{"formula": "H_i in a supercell of a-ZrO2 between TiN(001) electrode slabs with an added 5.2 O per nm²", "case": "within the electrode, d = 2.7 Å from interface 1, 8.6×10¹³ cm^-2", "xc": "HSE06", "remark": "one site in one model; not checked against measurements", "formation energy with the electron reservoir at the electrode Fermi level and H2 molecules as the atomic reservoir [eV]": 2.41}
{"formula": "rutile SnO2", "sg": "P42/mnm", "case": "Zn on Sn's site, charge 0, spin 1, about C2v symmetry, nucleus: Sn with 6 O at 2.01 to 2.08 Å, 4.71 Å from the atom with the most spin, mean of 2 alike", "xc": "DD-PBE0 on HSE06 geometries", "remark": "a lower, rearranged state exists", "N↑ − N↓ in the atom's Voronoi cell [electrons]": 0.000}
{"formula": "3C-SiC", "case": "point defect W_Si, net spin moment: 1 μB for charge +1, 2 μB for charge 0", "xc": "HISS", "remark": "such barriers missed their lab check, and real ones can be far lower", "classical electron-capture energy barrier from the crossing of the configuration-coordinate curves, initial charge +1 [eV]": 0.15, "activation barrier for capture of an electron at charge +1, Marcus model [eV]": 0.13, "classical hole trapping barrier from configuration-coordinate potential energy curves, defect charge 0 before capture [eV]": 1.90, "hole capture barrier from Marcus theory (initial charge state 0) [eV]": 1.87}
{"formula": "missing O atom near the interface of amorphous La2O3 with amorphous SiO2", "case": "3-coordinated site (all La) in amorphous La2O3, 2.4 Å away from interface 1", "xc": "HSE06", "remark": "one site in one model; the glass itself may hold the carrier; this method missed its lab check; includes rebonding", "vertical transition level relative to the a-La2O3 valence band maximum, q = +1 → 0 [eV]": 4.58, "E_relax after vertical transition (+1 → 0) [eV]": 0.70, "vertical transition level relative to the a-La2O3 valence band maximum, q = 0 → +1 [eV]": 3.13, "E_relax after vertical transition (0 → +1) [eV]": 0.74, "1D configuration coordinate offset ΔQ, charge states +1/0 [amu^½ Å]": 5.2}